{"compound": "amorphous InGaZnO4 of low density (4.75 g/cm³)", "system": "In atom (bonded to 5 O and 1 H; to 6 O without the defect; 2.30 Å from the defect) at an O vacancy holding one H (charge -1; as H on metal; the missing O was bonded to 1 In, 2 Ga and 1 Zn; nearest metals Ga at 1.9 Å, Ga at 2.2 Å, In at 2.3 Å, Ga at 2.9 Å and Zn at 3.0 Å)", "method": "LAK on r2SCAN geometries", "remark": "such values missed their lab check, which had only other elements; a learned potential made the glass; metals trap two of the electrons, and in HSE06 such forms are almost never as stable as charge +1", "indium-115 quadrupolar coupling C_Q [MHz]": -216}
{"compound": "amorphous 2:1:1 indium-gallium-zinc oxide", "system": "In atom (bonded to 6 O; to 5 O without the defect; 3.68 Å from the defect) at interstitial H (charge -1; as H on metal; nearest metals Ga at 1.6 Å, Zn at 2.4 Å, In at 2.7 Å, In at 3.3 Å and In at 3.3 Å)", "method": "HSE06 on r2SCAN geometries", "remark": "such values missed their lab check, which had only other elements; a learned potential made the glass; usually not the lowest form at this charge", "indium-115 quadrupolar coupling C_Q [MHz]": -263}
{"compound": "amorphous 10:1:1 indium-gallium-zinc oxide", "system": "In atom (bonded to 4 O and 1 H; to 5 O without the defect; 2.15 Å from the defect) at an O vacancy holding one H (charge +1; as H on metal; the missing O was bonded to 2 In, 1 Ga and 1 Zn; nearest metals In at 2.1 Å, Zn at 2.2 Å, In at 2.2 Å, Ga at 2.4 Å and In at 3.6 Å)", "method": "LAK on r2SCAN geometries", "remark": "such values missed their lab check, which had only other elements; a learned potential made the glass", "indium-115 quadrupolar coupling C_Q [MHz]": 278}
{"compound": "am-In2O3", "system": "In atom (bonded to 6 O at 2.03 to 2.35 Å), defect-free quenched configuration #4", "method": "r2SCAN meta-GGA", "remark": "such values missed their lab check, which had only other elements; a learned potential made the glass", "indium-115 quadrupolar coupling C_Q [MHz]": -255, "quadrupole asymmetry parameter η": 0.68}
{"compound": "In-Zn-O in the amorphous phase (In:Zn at. ratio 1:1)", "system": "In atom (bonded to 6 O; 3.23 Å from the defect) at interstitial H (charge -1; as H on metal; nearest metals In at 1.8 Å, Zn at 2.3 Å, Zn at 2.7 Å, Zn at 2.9 Å and Zn at 3.0 Å)", "method": "r2SCAN meta-GGA", "remark": "such values missed their lab check, which had only other elements; a learned potential made the glass; usually not the lowest form at this charge; includes a lasting rearrangement of the glass", "indium-115 quadrupolar coupling C_Q [MHz]": 233, "quadrupole asymmetry parameter η": 0.56}
{"compound": "amorphous 1:3:2 indium-gallium-zinc oxide", "system": "In atom (with a share of the trapped electrons; neighbours O at 2.12, 2.15 and 2.23 Å; nearest metal Ga at 2.67 Å; 1.44 Å from the defect) at an O vacancy (charge 0; the missing O was bonded to 2 In, 1 Ga and 1 Zn; nearest metals In at 1.4 Å, Ga at 1.6 Å, In at 2.5 Å, Zn at 2.6 Å and Ga at 3.7 Å)", "method": "HSE06 on r2SCAN geometries", "remark": "such values missed their lab check, which had only other elements; a learned potential made the glass; the sign means little, as η is near 1", "indium-115 quadrupolar coupling C_Q [MHz]": 334, "quadrupole asymmetry parameter η": 0.98}
{"compound": "amorphous 3:1:1 indium-gallium-zinc oxide", "system": "In atom (bonded to 6 O; 3.61 Å from the defect) at an O vacancy (charge 0; the missing O was bonded to 4 In; nearest metals In at 1.9 Å, In at 2.0 Å, In at 2.6 Å, In at 2.6 Å and In at 3.6 Å)", "method": "HSE06 on r2SCAN geometries", "remark": "such values missed their lab check, which had only other elements; a learned potential made the glass", "indium-115 quadrupolar coupling C_Q [MHz]": -180}
{"compound": "In-Ga-O in the amorphous phase (In:Ga at. ratio 1:1)", "system": "In atom (bonded to 6 O at 2.10 to 2.55 Å), defect-free quenched configuration #1", "method": "r2SCAN with semicore states", "remark": "such values missed their lab check, which had only other elements; a learned potential made the glass", "indium-115 quadrupolar coupling C_Q [MHz]": 269}